First-principles data

Si(111) covered by 1 ML H (one per top Si atom), etch step (*Si)3SiH + Cl2(g) → (*Si)2SiHCl + *SiCl (Cl2 breaking the Si-Si back bond), lateral cell area of 1.15 nm²
functional: r2SCAN+rVV10
remark: a ligand bridges two atoms, which the equation doesn't show; other bonds change too
difference in zero-point vibrational energy between the product and the separated reactants: 0.04 eV